Calculated properties

1. Ag6InAl [R-3]: optB86b-vdW density of states within about 0.2 eV of the Fermi level 0.239 states/eV per atom
2. Ag2TcBr6 [R-3], two-dimensional (2D) nanosheet, thickness of 2 layers: HSE06 (remark: doubtful: the cells may be in different spin or electronic states, so their differences needn't come from the stated change) density of states within about 0.2 eV of the Fermi level 0.641 states/eV per atom
3. Ru2O5(100) surface [C2/m], t_film = 7.7 Å: WC density of states within about 0.2 eV of the Fermi level 0.608 states/eV per atom
4. Cu3Sn(111) surface [Pm-3m], t_film = 11.0 Å: r²SCAN+SOC (remark: doubtful) density of states within about 0.2 eV of the Fermi level 0.324 states/eV per atom
5. ordered ZrIn0.5Al0.5(110) surface [P4/mmm], t_film = 4.3 Å: TASK density of states within about 0.2 eV of the Fermi level 1.549 states/eV per atom
6. ordered PdIn0.5Al0.5, film, in (110) orientation,, ca. 9 Å thick, outermost aluminum exchanged for gallium: PBEsol (remark: doubtful) density of states within about 0.2 eV of the Fermi level 0.352 states/eV per atom
7. MgScZn3(001) surface [Cmcm], t_film = 8.7 Å: WC density of states within about 0.2 eV of the Fermi level 0.786 states/eV per atom
8. Sc2MnRh3 [Cmmm]: r2SCAN density of states within about 0.2 eV of the Fermi level 0.287 states/eV per atom, spin polarisation near the Fermi level 21.81 %, largest spin moment on one atom 3.986 μB
9. Heusler ScPd2Al(110) surface, t_film = 6.7 Å: r2SCAN density of states within about 0.2 eV of the Fermi level 0.637 states/eV per atom
10. Co5InAl4 [P4/mmm]: LDA density of states within about 0.2 eV of the Fermi level 0.454 states/eV per atom
11. IrNiO4, film, in (001) orientation,, thickness ≈ 10 Å, indices referred to the ordered cell, S substituted for the outermost O: LDA density of states within about 0.2 eV of the Fermi level 0.673 states/eV per atom
12. TiV2Mo [Fm-3m], (110) surface, 6.5 Å film: HSEsol density of states within about 0.2 eV of the Fermi level 1.003 states/eV per atom
13. V3Mo2Ru(010) surface [Cmmm], t_film = 19.2 Å: HSE06 density of states within about 0.2 eV of the Fermi level 0.487 states/eV per atom
14. Cu8Sb, film, in (110) orientation,, ca. 11 Å thick, outermost copper exchanged for manganese: r2SCAN density of states within about 0.2 eV of the Fermi level 0.472 states/eV per atom, spin polarisation near the Fermi level -43.78 %, largest spin moment on one atom 4.264 μB
15. Ti6Al2C [Fm-3m], (111) surface, 4.7 Å film: PBEsol density of states within about 0.2 eV of the Fermi level 1.233 states/eV per atom, spin polarisation near the Fermi level 1.89 %, largest spin moment on one atom 0.466 μB
16. MgNiSn2(100) surface [Cmmm], t_film = 4.6 Å: HSE06 density of states within about 0.2 eV of the Fermi level 0.466 states/eV per atom
17. Pd8AgGa2(110) surface [C2/m], t_film = 7.6 Å: HSE06 density of states within about 0.2 eV of the Fermi level 0.279 states/eV per atom
18. TiRuAgAl [I-4m2], (100) surface, 7.5 Å film: r²SCAN+rVV10 density of states within about 0.2 eV of the Fermi level 0.508 states/eV per atom
19. Sc2As [P-62m]: r²SCAN+rVV10 density of states within about 0.2 eV of the Fermi level 1.060 states/eV per atom
20. CoAuIn(11-20) surface [P3m1], t_film = 4.4 Å: HSE06 density of states within about 0.2 eV of the Fermi level 0.388 states/eV per atom, spin polarisation near the Fermi level 0.87 %, largest spin moment on one atom 2.047 μB
21. Sr2Pd2Al [Fdd2]: r²SCAN+rVV10 density of states within about 0.2 eV of the Fermi level 0.512 states/eV per atom
22. Bi3Te2Se2 [C2/m]: rVV10 density of states within about 0.2 eV of the Fermi level 0.376 states/eV per atom
23. Nb2CrMn [Fm-3m]: PBEsol density of states within about 0.2 eV of the Fermi level 0.786 states/eV per atom, mean Fermi velocity 4.040 10⁵ m/s
24. FePdNi [I4mm]: r2SCAN density of states within about 0.2 eV of the Fermi level 0.637 states/eV per atom, mean Fermi velocity 4.749 10⁵ m/s, spin polarisation near the Fermi level -54.75 %, largest spin moment on one atom 3.082 μB